Calculated properties

Calculations on Sr replacing K in triclinic KAuCdSe<sub>2</sub> (potassium gold cadmium selenide) in P-1 (1 in 6) with mBEEF (remark: doubtful: it includes the strain energy of another functional's geometry) yield a ΔE<sub>sub</sub> of -0.03 eV. With DFT-HSE06, we obtain for In replacing Ge (site 5 of 5) in monoclinic SnGe<sub>5</sub> (tin germanide) in P2<sub>1</sub> (1 in 20) a ΔE<sub>sub</sub> of 0.59 eV. With DFT-r2SCAN, we obtain for P substituting for N (site 2 of 2) in Hf2Ti3N4 in P-3m1 (1 in 16) (remark: doubtful) a ΔE<sub>sub</sub> of 3.55 eV. With r2SCAN+rVV10, we obtain for Mn replacing Cu in tetragonal Co-Cu-Sn compound CoCuSn<sub>4</sub> in P4/mmm (1 in 4) (remark: doubtful) a ΔE<sub>sub</sub> of -0.11 eV. With DFT-HSE06, we obtain for O replacing N (site 5 of 8) in monoclinic YSc<sub>4</sub>In<sub>3</sub>N<sub>8</sub> (yttrium scandium indium nitride) in Pm (1 in 16) (remark: doubtful: it includes the strain energy of another functional's geometry) a ΔE<sub>sub</sub> of -2.14 eV. With DFT-PBEsol, we obtain for Cu replacing Co in tetragonal Mn-Co-Zn compound Mn<sub>2</sub>CoZn in P4mm (1 in 8) (remark: doubtful) a ΔE<sub>sub</sub> of 0.05 eV. With DFT-PBEsol, we obtain for Lu replacing Y (15-fold site) in orthorhombic Y-Ag-Zn compound Y<sub>5</sub>AgZn<sub>2</sub> in Fmmm (1 in 20) a ΔE<sub>sub</sub> of 0.08 eV. With MS0, we obtain for Bi replacing Pb in hexagonal PbS (lead sulfide) in P6<sub>3</sub>/mmc (1 in 18) (remark: doubtful: it includes the strain energy of another functional's geometry) a ΔE<sub>sub</sub> of 1.12 eV.